First-principles data

C3 Cr1 Ta3 W2 in P3m1, No. 156 (in the unit cell of Ta₃NbW₂C₃) was studied in MACE-MPA-0 (machine-learned potential), where its elastic constant C44 equals 56.29 GPa, its polycrystalline Poisson's ratio ν (Hill average) equals 0.311, its longitudinal sound speed in the polycrystalline material equals 4.832 km/s, its shear sound speed (polycrystalline) equals 2.532 km/s and its θD^el equals 355.0 K.

Within r²SCAN, Al1 In1 Se6 Zn3 in R3, No. 146 (biaxial ε∥ = +1.5%, (0001) plane) is found to have an average volume per atom of 25.4 A^3/atom.

Al1 Cu3 Pt2 Ta1 Ti1 in Pmm2, No. 25 (biaxial ε∥ = -2%, (001) plane) was studied in PBEsol, where its average volume per atom equals 13.9 A^3/atom.

Fe3 Ga2 Si4 in Cmcm, No. 63 was studied in HSE06, where its formation energy per atom equals 0.10 eV per atom.

Within r²SCAN, Al3 B1 In1 Sb5 in R3m, No. 160 is found to have a D(E) averaged from about 0.2 eV below to about 0.2 eV above EF of 0.034 states/eV per atom.

La5Sn3 in P63/mcm was studied in PBEsol, where its D(E) averaged from about 0.4 eV below to about 0.4 eV above EF equals 1.146 states/eV per atom.

Within PBEsol+SOC, Fe2 Mg1 Nb1 in Fm3̄m, No. 225 is found to have a D(E) averaged from about 0.2 eV below to about 0.2 eV above EF of 1.156 states/eV per atom, a largest local magnetic moment (spin contribution) of 0.703 Bohr magnetons and a largest absolute orbital contribution to an atom's magnetic moment of 0.042 Bohr magnetons.

Within WC, Cd1 Ge1 K2 in Cmcm, No. 63 (remark: doubtful: it includes the strain energy of another functional's geometry) is found to have a formation energy per atom of -0.13 eV per atom.